Relaxed structures from a DFT study of an In dangling bond (backed by two P and one O) near the interface of Al2O3 on In-terminated InP(001)

They can include metastable forms and reference structures, such as a clean host or a free molecule. Learned potentials proposed many of the starting structures, and made any amorphous part.

A reaction's end (Al58H2In56O98P48), relaxed in r2SCAN:
262
Lattice="11.8136 0 0 0 11.8136 0 0.3338 0.4991 31.6408" pbc="T T T"
In 6.463 5.715 0.001
In 0.519 0.131 0.074
In 8.992 3.047 0.14
O 7.893 10.846 0.114
In 2.769 3.306 0.215
In 11.51 6.296 0.168
In 6.067 0.044 0.423
In 8.932 9.231 0.91
In 2.947 9.082 1.007
P 4.519 4.765 1.534
P 7.411 1.786 1.692
P 10.286 4.649 1.688
P 1.548 1.724 1.818
P 1.357 7.411 1.842
P 7.313 7.496 1.757
P 10.649 10.79 1.852
P 4.552 10.65 2.036
In 5.895 3.29 3.128
In 8.968 0.32 3.19
In 11.825 3.21 3.177
In 3.068 6.078 3.21
In 8.849 6.105 3.239
In 0.05 9.121 3.305
In 2.978 0.345 3.381
In 5.981 9.003 3.36
P 4.542 1.801 4.732
P 10.367 1.792 4.734
P 1.544 4.635 4.678
P 7.376 4.661 4.721
P 10.359 7.598 4.7
P 7.505 10.589 4.671
P 4.42 7.6 4.768
P 1.55 10.577 4.779
In 6.004 0.249 6.156
In 11.843 0.271 6.179
In 3.006 3.208 6.209
In 8.882 3.23 6.205
In 0.074 6.145 6.15
In 5.944 6.147 6.215
In 8.93 9.11 6.189
In 3.006 9.12 6.255
P 1.523 1.727 7.668
P 7.436 1.732 7.675
P 4.468 4.684 7.689
P 10.39 4.699 7.652
P 1.51 7.629 7.673
P 7.428 7.651 7.66
P 4.509 10.615 7.664
P 10.388 10.597 7.665
In 3.008 0.259 9.143
In 8.925 0.27 9.141
In 5.957 3.212 9.147
In 11.852 3.209 9.133
In 2.994 6.166 9.144
In 8.923 6.184 9.127
In 5.958 9.125 9.144
In 11.854 9.117 9.141
P 4.474 1.749 10.617
P 10.398 1.734 10.633
P 1.493 4.714 10.603
P 7.444 4.709 10.605
P 4.485 7.628 10.613
P 10.392 7.638 10.626
P 1.505 10.607 10.612
P 7.434 10.615 10.598
In 2.97 3.237 12.049
In 2.962 9.087 12.044
In 5.986 0.296 12.079
In 11.86 0.255 12.142
In 8.931 3.251 12.081
In 5.978 6.174 12.106
In 11.853 6.161 12.13
In 8.913 9.145 12.055
P 4.454 10.585 13.442
P 4.458 4.683 13.539
P 1.501 1.818 13.562
P 7.478 1.776 13.553
P 10.403 4.669 13.626
P 1.506 7.662 13.601
P 7.473 7.677 13.558
P 10.338 10.585 13.587
In 3.022 0.28 14.886
In 5.989 9.234 14.937
In 5.875 3.132 14.993
In 2.973 6.129 15.025
In 8.989 6.239 15.048
In 8.948 0.336 15.094
In 11.759 9.073 15.087
In 11.821 3.176 15.189
P 1.382 10.788 16.343
P 7.209 4.897 16.36
P 4.551 7.664 16.38
P 4.635 1.468 16.457
P 7.282 10.793 16.461
P 1.565 4.7 16.585
P 10.365 1.716 16.684
P 10.497 7.49 16.719
H 8.045 4.166 17.253
In 2.916 9.169 17.41
In 8.801 9.132 17.535
In 3.027 2.921 17.659
In 6.162 6.558 17.978
In 0.26 0.456 18.147
O 1.478 7.953 18.351
In 6.075 0.346 18.489
In 0.488 6.151 18.461
O 7.279 8.126 18.608
O 1.485 2.014 18.785
In 9.186 3.044 18.798
O 7.799 1.292 19.229
O 4.42 3.284 19.16
O 2.659 10.138 19.304
O 8.611 10.218 19.371
O 3.338 5.956 19.66
Al 1.301 8.994 19.743
O 4.297 0.657 19.757
O 5.612 10.223 19.836
O 0.655 4.565 19.914
Al 7.125 9.291 19.943
Al 4.565 4.791 19.996
O 6.026 5.821 19.95
O 11.413 9.337 20.017
O 11.483 11.796 20.092
Al 1.083 2.888 20.247
Al 10.076 10.64 20.337
Al 3.956 10.821 20.322
O 11.686 6.917 20.622
Al 4.34 2.194 20.751
Al 7.896 1.339 21.013
O 11.343 2.453 21.002
Al 3.04 6.771 21.14
O 2.229 8.295 21.094
O 6.203 2.132 21.158
O 2.556 2.902 21.232
O 9.485 0.414 21.388
Al 0.39 5.469 21.399
O 7.126 8.208 21.395
Al 6.159 6.692 21.538
Al 10.936 8.314 21.504
O 4.715 3.989 21.587
O 9.537 9.519 21.618
O 8.488 3.018 21.723
Al 11.322 0.776 21.822
O 3.143 10.61 21.985
Al 6.633 3.641 22.141
O 2.061 5.613 22.13
O 4.494 6.872 22.135
Al 10.21 3.233 22.173
O 7.244 11.901 22.194
O 4.217 1.135 22.357
O 10.876 4.861 22.416
O 1.198 0.879 22.55
Al 3.017 4.042 22.595
O 6.869 5.409 22.551
O 9.829 7.359 22.64
Al 2.126 9.217 22.623
Al 8.438 8.54 22.69
O 0.308 9.022 22.694
Al 5.887 1.033 22.842
Al 8.911 11.486 23.05
Al 2.803 12.082 23.01
O 10.81 11.439 23.248
O 10.932 2.258 23.457
O 6.432 2.648 23.596
Al 10.193 5.999 23.665
O 1.564 3.69 23.77
O 2.848 8.07 23.79
O 4.103 4.707 23.876
O 8.512 9.947 23.88
Al 0.998 2.001 23.973
Al 3.776 6.526 23.98
O 7.571 7.674 24.03
Al 11.738 10.189 23.995
O 8.758 1.093 24.18
O 1.76 10.311 24.237
Al 7.161 5.991 24.253
O 8.873 5.16 24.448
O 6.073 0.411 24.612
O 2.737 1.187 24.556
O 11.672 6.328 24.605
Al 7.253 1.715 24.828
Al 1.133 5.069 24.878
O 5.278 6.818 24.853
Al 10.234 1.608 25.117
Al 2.37 8.947 25.255
Al 8.136 8.922 25.304
O 12.021 1.402 25.43
Al 4.988 4.498 25.389
O 6.724 4.731 25.425
O 2.569 5.922 25.389
O 10.96 9.533 25.427
O 6.327 9.54 25.586
O 9.409 7.557 25.762
Al 8.457 4.107 25.907
Al 11.33 7.736 25.883
O 10.155 3.294 25.986
Al 5.378 8.137 26.05
Al 3.652 1.349 26.071
O 4.572 2.916 26.137
Al 6.04 11.209 26.074
O 7.763 2.48 26.271
O 1.214 8.288 26.386
O 3.701 8.719 26.367
O 9.69 0.441 26.504
O 1.003 4.247 26.46
O 4.525 11.768 26.762
O 8.555 9.696 26.907
Al 10.233 10.494 26.895
Al 0.722 0.947 27.011
O 4.469 5.286 27.006
Al 2.588 5.055 27.149
Al 11.372 3.563 27.25
O 11.067 6.508 27.208
Al 9.302 6.62 27.249
O 6.537 7.427 27.242
O 12.039 11.143 27.243
O 2.361 1.409 27.321
O 8.615 5.026 27.446
O 6.902 12.06 27.414
Al 8.387 1.266 27.608
Al 2.571 8.055 27.753
Al 4.789 3.609 27.899
O 11.51 1.969 28.056
O 1.901 6.394 28.114
Al 5.531 6.298 28.263
Al 7.632 8.836 28.264
O 3.048 3.764 28.378
O 10.785 9.407 28.428
O 4.13 7.51 28.544
Al 5.357 12.127 28.541
O 4.866 2.039 28.63
O 6.133 4.599 28.647
Al 12.062 6.108 28.569
O 6.058 9.664 28.617
O 8.821 7.454 28.669
O 8.544 2.657 28.779
O 11.644 4.406 28.829
Al 0.39 10.34 28.78
Al 3.047 1.892 28.95
Al 7.863 4.237 28.916
O 1.981 9.493 28.86
O 9.197 12.104 29.046
Al 10.646 1.2 29.431
O 3.663 11.92 29.351
Al 5.149 8.531 29.567
Al 9.991 8.383 29.686
O 11.455 7.096 29.811
O 8.449 9.523 29.774
O 6.112 7.077 29.919
O 11.785 11.689 29.903
Al 3.001 10.474 29.978
Al 8.029 11.192 30.003
O 6.427 12.001 30.02
O 1.728 2.135 30.154
Al 0.558 3.478 30.182
O 8.117 4.833 30.613
O 10.906 2.465 30.736
O 4.155 9.347 30.718
H 4.291 2.978 30.875
O 1.28 4.732 31.189
O 10.372 8.441 31.435
O 2.099 10.815 31.44

A reaction's end (Al58H2In56O98P48), relaxed in r2SCAN:
262
Lattice="11.8136 0 0 0 11.8136 0 0.3338 0.4991 31.6408" pbc="T T T"
In 6.459 5.718 -0.001
In 0.514 0.131 0.074
In 8.988 3.049 0.139
O 7.895 10.849 0.11
In 2.762 3.311 0.224
In 11.497 6.301 0.165
In 6.065 0.041 0.423
In 8.928 9.233 0.913
In 2.943 9.082 1.007
P 4.519 4.765 1.54
P 7.411 1.783 1.693
P 10.284 4.648 1.69
P 1.545 1.72 1.821
P 1.353 7.408 1.84
P 7.312 7.493 1.761
P 10.648 10.788 1.857
P 4.552 10.645 2.037
In 5.896 3.286 3.133
In 8.966 0.317 3.195
In 11.822 3.205 3.181
In 3.065 6.077 3.214
In 8.846 6.1 3.245
In 0.05 9.117 3.308
In 2.976 0.339 3.384
In 5.979 8.998 3.365
P 4.544 1.792 4.735
P 10.367 1.786 4.742
P 1.546 4.629 4.681
P 7.379 4.651 4.731
P 10.36 7.592 4.704
P 7.506 10.582 4.676
P 4.421 7.592 4.777
P 1.552 10.568 4.786
In 6.005 0.24 6.162
In 11.843 0.261 6.187
In 3.008 3.199 6.211
In 8.883 3.218 6.221
In 0.076 6.138 6.154
In 5.946 6.138 6.224
In 8.931 9.101 6.194
In 3.005 9.11 6.267
P 1.528 1.717 7.672
P 7.438 1.712 7.69
P 4.472 4.668 7.697
P 10.4 4.691 7.659
P 1.51 7.616 7.685
P 7.434 7.64 7.669
P 4.514 10.604 7.673
P 10.39 10.583 7.674
In 3.012 0.248 9.149
In 11.863 3.202 9.141
In 8.935 6.175 9.136
In 8.923 0.242 9.161
In 5.96 3.196 9.16
In 2.998 6.149 9.153
In 5.964 9.113 9.156
In 11.851 9.102 9.156
P 4.476 1.731 10.634
P 10.404 1.723 10.63
P 1.507 4.696 10.625
P 7.461 4.69 10.604
P 4.494 7.608 10.617
P 1.512 10.591 10.618
P 7.442 10.581 10.631
P 10.397 7.624 10.653
In 2.966 9.062 12.045
In 11.862 0.245 12.133
In 5.989 0.276 12.095
In 2.988 3.225 12.08
In 8.944 3.232 12.088
In 6.003 6.16 12.104
In 8.904 9.098 12.111
In 11.868 6.146 12.151
P 4.514 4.661 13.548
P 4.465 10.544 13.45
P 1.498 1.799 13.579
P 7.47 1.778 13.556
P 10.393 4.669 13.639
P 7.479 7.601 13.618
P 1.516 7.655 13.619
P 10.35 10.584 13.589
In 3.027 0.244 14.875
In 3.056 6.149 14.992
In 5.991 9.185 14.957
In 8.912 0.301 15.062
In 5.957 3.189 15.065
In 11.71 9.025 15.103
In 11.799 3.177 15.171
In 8.983 6.162 15.176
P 1.384 10.758 16.331
P 4.692 1.407 16.411
P 4.596 7.617 16.45
P 1.698 4.605 16.504
P 7.297 10.754 16.468
P 7.453 4.588 16.614
P 10.393 1.643 16.678
P 10.54 7.458 16.742
In 2.954 9.183 17.435
In 8.846 9.096 17.526
In 3.075 2.79 17.632
In 6.332 6.429 17.926
In 0.32 0.396 18.191
In 8.823 2.99 18.179
O 1.506 7.947 18.34
In 6.054 0.299 18.456
In 1.209 5.952 18.559
O 7.297 8.096 18.583
O 1.492 2.006 18.794
O 7.756 1.385 19.148
O 4.378 3.318 19.155
O 2.601 10.167 19.306
H 9.54 4.031 19.351
O 8.584 10.229 19.358
O 4.294 0.669 19.748
O 3.185 5.948 19.7
Al 1.257 8.949 19.757
O 5.584 10.219 19.787
O 5.923 5.876 19.932
Al 7.105 9.277 19.899
O 0.674 4.54 19.991
Al 4.503 4.816 20
O 11.364 9.314 19.973
O 11.506 11.762 20.114
Al 1.088 2.854 20.279
Al 10.059 10.634 20.321
Al 3.925 10.832 20.311
Al 4.346 2.216 20.746
O 11.864 6.991 20.744
Al 7.917 1.401 20.957
O 11.359 2.434 21.021
O 6.208 2.178 21.12
O 2.292 8.361 21.095
Al 3 6.803 21.222
O 9.48 0.433 21.343
O 2.563 2.887 21.252
O 7.112 8.221 21.373
Al 0.393 5.48 21.453
Al 6.142 6.709 21.525
Al 10.948 8.329 21.516
O 4.691 4.017 21.58
O 9.537 9.542 21.623
O 8.482 3.039 21.713
Al 11.32 0.767 21.809
O 3.157 10.652 21.994
Al 10.207 3.233 22.147
Al 6.66 3.657 22.129
O 4.485 6.867 22.139
O 7.246 11.938 22.134
O 2.072 5.613 22.195
O 4.233 1.172 22.347
O 10.851 4.868 22.411
O 6.866 5.428 22.531
O 1.191 0.88 22.556
Al 3.023 4.031 22.617
O 9.821 7.374 22.627
Al 2.134 9.265 22.633
Al 8.426 8.557 22.673
O 0.317 9.089 22.672
Al 5.903 1.051 22.819
Al 8.896 11.501 23.015
Al 2.816 12.13 22.998
O 10.79 11.462 23.238
O 10.919 2.286 23.466
O 6.434 2.662 23.579
Al 10.175 6.011 23.656
O 1.554 3.691 23.777
O 2.838 8.078 23.784
O 4.104 4.703 23.895
O 8.484 9.969 23.861
Al 0.971 2.011 23.968
Al 3.757 6.522 24.003
O 7.563 7.688 24.014
Al 11.737 10.225 23.994
O 8.748 1.101 24.16
Al 7.143 6.006 24.245
O 1.757 10.322 24.255
O 8.858 5.177 24.446
O 2.739 1.21 24.549
O 6.078 0.416 24.588
O 11.66 6.337 24.594
Al 7.25 1.726 24.813
O 5.273 6.834 24.846
Al 1.119 5.076 24.875
Al 10.22 1.616 25.105
Al 2.357 8.949 25.257
Al 8.125 8.938 25.287
O 12.008 1.394 25.423
Al 4.99 4.482 25.397
O 6.718 4.74 25.417
O 2.554 5.931 25.39
O 10.95 9.547 25.413
O 6.316 9.548 25.578
O 9.399 7.571 25.752
Al 8.45 4.117 25.9
Al 11.317 7.746 25.875
O 10.146 3.301 25.985
Al 5.368 8.147 26.048
Al 3.645 1.35 26.068
O 4.577 2.907 26.144
Al 6.036 11.22 26.056
O 7.755 2.487 26.259
O 1.199 8.291 26.386
O 3.689 8.717 26.368
O 9.677 0.448 26.493
O 0.993 4.252 26.458
O 4.52 11.769 26.748
O 8.543 9.706 26.896
Al 10.221 10.502 26.887
Al 0.712 0.948 27.005
O 4.46 5.282 27.002
Al 2.579 5.054 27.15
Al 11.362 3.566 27.248
O 11.054 6.513 27.198
Al 9.289 6.628 27.238
O 6.525 7.433 27.239
O 12.025 11.146 27.242
O 2.352 1.407 27.315
O 8.602 5.034 27.441
O 6.894 12.066 27.405
Al 8.379 1.273 27.599
Al 2.559 8.054 27.753
Al 4.781 3.606 27.905
O 11.504 1.971 28.052
O 1.889 6.394 28.112
Al 5.522 6.3 28.259
Al 7.62 8.845 28.253
O 3.039 3.761 28.376
O 10.772 9.408 28.42
O 4.12 7.508 28.544
Al 5.352 12.12 28.535
O 4.857 2.034 28.632
O 6.123 4.601 28.646
Al 12.047 6.111 28.562
O 6.042 9.669 28.61
O 8.807 7.461 28.659
O 8.532 2.662 28.77
O 11.636 4.408 28.827
Al 0.377 10.339 28.776
Al 3.038 1.884 28.946
Al 7.855 4.243 28.912
O 1.967 9.491 28.86
O 9.191 12.109 29.038
O 3.654 11.912 29.34
Al 10.642 1.2 29.428
Al 5.141 8.531 29.564
Al 9.977 8.386 29.679
O 11.438 7.095 29.807
O 8.436 9.528 29.765
O 6.104 7.079 29.917
O 11.777 11.688 29.902
Al 2.991 10.471 29.977
Al 8.027 11.198 30
O 6.422 11.999 30.017
O 1.72 2.131 30.151
Al 0.554 3.477 30.178
O 8.113 4.835 30.61
O 10.9 2.465 30.731
O 4.146 9.345 30.715
H 4.283 2.992 30.877
O 1.273 4.729 31.19
O 10.362 8.447 31.428
O 2.096 10.818 31.441

A reaction's end (Al58H2In56O98P48), relaxed in r2SCAN:
262
Lattice="11.8136 0 0 0 11.8136 0 0.3338 0.4991 31.6408" pbc="T T T"
In 6.463 5.715 0.001
In 0.52 0.126 0.078
In 8.989 3.041 0.135
O 7.891 10.844 0.12
In 2.767 3.305 0.218
In 11.508 6.289 0.166
In 6.063 0.039 0.426
In 8.932 9.227 0.911
In 2.947 9.075 1.01
P 4.517 4.766 1.53
P 7.407 1.784 1.689
P 10.282 4.644 1.685
P 1.547 1.722 1.819
P 1.354 7.405 1.84
P 7.311 7.493 1.756
P 10.648 10.788 1.851
P 4.549 10.646 2.038
In 5.892 3.289 3.122
In 8.966 0.319 3.183
In 11.822 3.207 3.173
In 3.067 6.075 3.206
In 8.848 6.103 3.234
In 0.049 9.119 3.298
In 2.975 0.342 3.379
In 5.98 8.999 3.357
P 4.54 1.799 4.724
P 10.364 1.789 4.73
P 1.543 4.632 4.67
P 7.374 4.659 4.713
P 10.357 7.598 4.692
P 7.505 10.587 4.663
P 4.418 7.597 4.765
P 1.547 10.574 4.775
In 6.003 0.246 6.143
In 0.075 6.147 6.135
In 11.841 0.269 6.172
In 3.003 3.204 6.199
In 8.879 3.229 6.196
In 5.945 6.145 6.207
In 3.002 9.119 6.248
In 8.93 9.111 6.18
P 10.392 4.702 7.633
P 7.429 7.652 7.649
P 1.522 1.725 7.659
P 7.432 1.729 7.662
P 4.467 4.68 7.676
P 1.503 7.63 7.664
P 4.507 10.616 7.651
P 10.384 10.597 7.661
In 3.009 0.257 9.132
In 8.921 0.274 9.133
In 5.951 3.203 9.134
In 11.848 3.214 9.114
In 2.994 6.165 9.122
In 8.934 6.19 9.108
In 5.956 9.128 9.128
In 11.851 9.12 9.136
P 4.47 1.746 10.612
P 10.393 1.749 10.616
P 1.502 4.706 10.583
P 7.455 4.704 10.569
P 4.482 7.627 10.588
P 10.392 7.639 10.625
P 1.507 10.607 10.6
P 7.419 10.625 10.586
In 2.971 3.235 12.048
In 2.962 9.079 12.028
In 8.905 9.167 12.035
In 5.983 0.305 12.087
In 11.858 0.27 12.113
In 8.915 3.252 12.069
In 5.97 6.145 12.051
In 11.886 6.163 12.104
P 4.444 10.576 13.429
P 4.486 4.674 13.512
P 7.408 7.688 13.519
P 1.483 1.827 13.557
P 7.469 1.795 13.555
P 10.409 4.679 13.608
P 1.511 7.668 13.598
P 10.334 10.615 13.551
In 9.209 6.532 14.845
In 2.991 0.259 14.867
In 5.893 3.164 15.03
In 3.049 6.16 14.979
In 5.973 9.257 14.963
In 8.955 0.361 15.085
In 11.748 9.114 15.06
In 11.792 3.165 15.203
H 8.298 4.881 16.172
P 4.673 1.372 16.407
P 4.582 7.652 16.419
P 1.367 10.791 16.353
P 1.721 4.601 16.499
P 7.3 10.804 16.454
P 10.328 1.751 16.712
P 10.551 7.527 16.705
P 7.192 4.345 16.905
In 2.929 9.191 17.427
In 8.826 9.139 17.505
In 3.076 2.758 17.644
In 6.288 6.477 17.92
In 0.218 0.469 18.159
O 1.493 7.926 18.339
In 6.083 0.317 18.492
In 1.27 5.919 18.575
O 7.306 8.102 18.57
In 9.028 3.185 18.713
O 1.484 2.001 18.802
O 7.773 1.294 19.219
O 4.388 3.303 19.16
O 2.617 10.133 19.311
O 8.599 10.201 19.363
O 3.198 5.934 19.714
O 4.292 0.656 19.762
Al 1.264 8.933 19.761
O 5.591 10.197 19.806
O 5.913 5.89 19.932
Al 7.113 9.264 19.907
O 0.68 4.525 20.003
Al 4.518 4.8 20.009
O 11.379 9.308 19.995
O 11.486 11.766 20.102
Al 1.092 2.837 20.294
Al 10.064 10.618 20.331
Al 3.934 10.812 20.315
Al 4.349 2.195 20.764
O 11.861 6.976 20.758
Al 7.906 1.347 20.996
O 11.363 2.423 21.046
O 2.291 8.338 21.104
O 6.204 2.152 21.158
Al 3.007 6.787 21.238
O 2.571 2.873 21.262
O 9.484 0.406 21.385
O 7.124 8.203 21.377
Al 0.392 5.466 21.462
Al 6.146 6.697 21.534
Al 10.955 8.316 21.531
O 4.698 4.005 21.589
O 9.543 9.523 21.631
O 8.483 3.012 21.748
Al 11.32 0.746 21.819
O 3.157 10.633 21.998
Al 10.209 3.216 22.178
Al 6.659 3.637 22.151
O 2.076 5.595 22.204
O 4.491 6.853 22.154
O 7.242 11.911 22.186
O 4.228 1.154 22.37
O 10.856 4.852 22.428
O 6.869 5.412 22.539
O 1.192 0.864 22.567
Al 3.027 4.016 22.628
O 9.828 7.36 22.644
Al 2.138 9.247 22.639
Al 8.434 8.542 22.683
O 0.323 9.072 22.691
Al 5.896 1.037 22.848
Al 8.904 11.486 23.048
Al 2.813 12.104 23.014
O 10.801 11.45 23.267
O 10.923 2.274 23.493
O 6.43 2.652 23.608
Al 10.181 5.997 23.671
O 1.561 3.674 23.788
O 2.843 8.063 23.793
O 4.109 4.688 23.904
O 8.499 9.948 23.879
Al 0.975 1.993 23.982
Al 3.764 6.508 24.014
O 7.566 7.673 24.023
Al 11.746 10.209 24.011
O 8.75 1.087 24.19
Al 7.148 5.992 24.253
O 1.769 10.312 24.263
O 8.863 5.162 24.456
O 6.071 0.409 24.617
O 2.738 1.189 24.566
O 11.667 6.322 24.607
Al 7.25 1.712 24.838
Al 1.125 5.061 24.885
O 5.278 6.821 24.856
Al 10.227 1.603 25.126
Al 2.366 8.937 25.264
Al 8.131 8.921 25.3
O 12.015 1.386 25.443
Al 4.997 4.464 25.405
O 6.723 4.729 25.429
O 2.56 5.917 25.399
O 10.959 9.532 25.43
O 6.323 9.537 25.589
O 9.404 7.556 25.761
Al 8.454 4.106 25.913
Al 11.325 7.733 25.884
O 10.148 3.29 26.002
Al 3.65 1.334 26.081
Al 5.375 8.135 26.055
Al 6.04 11.205 26.078
O 4.58 2.893 26.156
O 7.757 2.479 26.282
O 1.208 8.279 26.394
O 3.697 8.706 26.376
O 9.685 0.437 26.515
O 0.999 4.24 26.47
O 4.523 11.755 26.771
O 8.549 9.692 26.908
Al 10.227 10.489 26.9
Al 0.72 0.937 27.022
O 4.466 5.27 27.009
Al 2.585 5.044 27.158
O 11.06 6.503 27.208
Al 9.295 6.618 27.249
O 6.532 7.422 27.247
O 2.36 1.398 27.331
Al 11.369 3.554 27.259
O 12.035 11.134 27.252
O 6.9 12.056 27.421
O 8.607 5.025 27.452
Al 8.383 1.264 27.617
Al 2.565 8.043 27.76
Al 4.786 3.597 27.915
O 11.511 1.962 28.067
O 1.896 6.383 28.121
Al 5.527 6.29 28.265
Al 7.626 8.833 28.264
O 3.045 3.753 28.388
O 10.777 9.401 28.432
Al 5.354 12.113 28.547
O 4.863 2.027 28.647
Al 12.054 6.101 28.569
O 4.125 7.497 28.55
O 6.049 9.66 28.617
O 6.127 4.592 28.657
O 8.814 7.451 28.67
O 8.539 2.654 28.791
O 11.638 4.4 28.836
Al 0.384 10.329 28.786
Al 7.859 4.235 28.921
O 1.974 9.481 28.868
Al 3.045 1.879 28.959
O 9.193 12.101 29.055
Al 10.646 1.19 29.439
O 3.657 11.907 29.357
Al 5.145 8.523 29.568
Al 9.984 8.377 29.688
O 11.446 7.089 29.812
O 8.44 9.517 29.779
O 6.111 7.073 29.92
O 11.783 11.68 29.91
Al 2.995 10.463 29.983
Al 8.027 11.187 30.01
O 6.423 11.988 30.026
O 1.726 2.127 30.163
Al 0.557 3.471 30.186
O 8.116 4.834 30.616
O 10.906 2.457 30.742
O 4.151 9.336 30.721
H 4.29 2.975 30.881
O 1.277 4.728 31.191
O 10.37 8.437 31.436
O 2.096 10.807 31.446
